Simulation summary

Q: What does DFT-r2SCAN give for F on O's site in amorphous Ga-Zn oxide (Ga:Zn = 5:1) (at an O site originally bonded to Ga at 1.84 Å, Ga at 1.88 Å, Ga at 1.90 Å) (remark: a learned potential made the glass; not checked against measurements; one site in one model)?
A: The Fermi level, counted upwards from the conduction band minimum, at which the ion takes two electrons and parts into a neutral O vacancy and a distant ion (charge +1) is 0.40 eV.

Q: What does HISS give for the F-for-O substitution in amorphous Ga-Zn oxide with 1 Ga to every 5 Zn (on a host O site, original nearest neighbours Ga (1.82 Å), Ga (1.84 Å) and Zn (1.98 Å)) (remark: a learned potential made the glass; not checked against measurements; one site in one model)?
A: The Fermi level, counted upwards from the conduction band minimum, at which the ion takes two electrons and parts into a neutral O vacancy and a distant ion (charge +1) is 0.08 eV.